[r2SCAN molecular dynamics] BN (boron nitride), PKA on the N sublattice, h-BN structure, bonded to 3 B, 192-atom cell, 0 K, r2SCAN+rVV10 lattice parameters, PKA direction [-0.1 -0.52 0.62 1] in four-index notation, 77° off-bond, 1.2 Å impact parameter on the B atom 3.0 Å ahead, individual trajectory, recoil energy 24.8 eV: number of vacant B sites left = 0.00, number of vacant N sites left = 1, number of atoms left out of place (interstitial, shifted or on another element's site) = 2, number of atoms that took a like atom's site = 0.00, final distance of the struck atom from its site = 2.5 Å